hexagonal Ba1 Sn3(0001) (P6₃/mmc, hexagonal) (film thickness 10.8 Å) was studied in DFT-PBEsol (remark: doubtful), where its work function equals 3.74 eV. Within HSE12s, a substitutional Ga impurity at the Ge site (site 3 of 7) in monoclinic C1 Ge7 (Pm, monoclinic) (site fraction 1/28) is found to have a DOS near EF (about ±0.4 eV) of 0.092 states/eV per atom. tetragonal B1 Cu1 Hg2 S4(100) (I4̄, tetragonal) (film thickness 5.4 Å) was studied in r2SCAN+rVV10, where its calculated direct gap Eg,dir equals 2.027 eV. A substitutional Cl impurity at the S site (site 2 of 10) in triclinic Cu1 In1 S5 Zn3 (P1, triclinic) (x_Cl = 5%) was studied in DFT-HSE06, where its calculated widest DOS gap near the Fermi level EF equals 0.960 eV, its calculated HOMO-LUMO energy gap ΔEHL equals 0.701 eV, its total spin magnetic moment of the cell equals 1 Bohr magnetons and its maximum atom-resolved spin moment equals 0.272 Bohr magnetons. A neutral Te vacancy (7-fold site) in Sc7Ge2Te2 (Imm2) (33-atom cell, from the pure elements) was studied in DFT (LDA) (remark: doubtful: it includes the strain energy of another functional's geometry), where its formation energy E_f equals 4.26 eV. A substitutional Zn impurity at the Mn site in hexagonal Al1 La3 Mn1 S7 (P6₃, hexagonal) (site fraction 1/4) was studied in DFT-HSE06 (remark: not the ground state), where its calculated widest DOS gap near the Fermi level EF equals 2.839 eV, its calculated HOMO-LUMO energy gap ΔEHL equals 2.839 eV, its total spin magnetic moment of the cell equals 15 Bohr magnetons and its maximum atom-resolved spin moment equals 4.499 Bohr magnetons. A substitutional Pt impurity at the Au site (12-fold site) in tetragonal Au5 Sb1 Si1 (P4/mmm, tetragonal) (site fraction 1/20) was studied in r2SCAN+SOC, where its DOS near EF (about ±0.4 eV) equals 0.275 states/eV per atom. Within M11-L, MnP-type platinum silicide is found to have a DOS near EF (about ±0.4 eV) of 0.247 states/eV per atom.